DFT results

## In3Se2S, isolated sheet
rSCAN results
remark: doubtful
E_vac − E_VBM: 6.43 eV

## indium aluminum oxide (InAlO3), isolated sheet
HSEsol results
remark: doubtful
E_vac − E_VBM: 9.22 eV

## As2Te3, isolated sheet, +2.4% in-plane biaxial strain
PBE results
E_vac − E_VBM: 4.98 eV

## lead cadmium bromide (PbCdBr4), isolated sheet, +1% in-plane biaxial strain
HSE06 results
E_vac − E_VBM: 7.39 eV

## GeSb2Te4, isolated sheet
HSE06 results
remark: doubtful
E_vac − E_VBM: 5.21 eV

## SnSrF2I2, isolated sheet, lattice fixed to that of CaSnF2I2
HSE06 results
remark: doubtful
E_vac − E_VBM: 6.35 eV

## zinc oxide (ZnO), isolated sheet, +1.5% in-plane biaxial strain
PBE+D4+U results
E_vac − E_VBM: 4.68 eV

## InSb3S6, isolated sheet
PBEsol results
remark: doubtful
E_vac − E_VBM: 5.58 eV

## W3MoS2Se6, isolated sheet
HSE06@PBE results
remark: doubtful
E_vac − E_VBM: 5.57 eV

## PtPdSe2S2, isolated sheet, uniaxial strain εxx = +0.75%, x ∥ shortest lattice vector
HSE06@PBE results
E_vac − E_VBM: 5.97 eV

## platinum sulfide (PtS2), isolated sheet
optB88-vdW results
E_vac − E_VBM: 6.51 eV

## BiSbS3, isolated sheet, +3% in-plane biaxial strain
SCAN results
remark: doubtful
E_vac − E_VBM: 6.43 eV

## In6Te3SeS2, isolated sheet
LDA results
remark: doubtful
E_vac − E_VBM: 5.81 eV

## platinum telluride (PtTe2), isolated sheet
r2SCAN results
E_vac − E_VBM: 4.92 eV

## Hf6S10TeSe, isolated sheet, +1% in-plane biaxial strain
HSE06 results
E_vac − E_VBM: 6.28 eV

## HgGeCl6, isolated sheet
HSE06@PBE results
E_vac − E_VBM: 8.42 eV

## cadmium bromide (CdBr2), isolated sheet, lattice fixed to that of CdCl2
r2SCAN results
E_vac − E_VBM: 7.37 eV

## Zn2PI, isolated sheet
PBE+D3(BJ) results
remark: doubtful
E_vac − E_VBM: 3.94 eV

## MgH2O2, sheet
HSE06@PBE results
E_vac − E_VBM: 5.99 eV

## SnSSe, isolated sheet
PBE results
E_vac − E_VBM: 6.18 eV

## Zr3S4Se2, isolated sheet
rSCAN results
E_vac − E_VBM: 6.28 eV

## BiSbSe3, isolated sheet
PBE0@PBE results
remark: doubtful
E_vac − E_VBM: 6.28 eV

## PtSSe, sheet, +1.5% biaxial strain in its plane
PBEsol results
E_vac − E_VBM: 5.86 eV

## Ga2SeS, isolated sheet
PW91 results
remark: doubtful
E_vac − E_VBM: 5.95 eV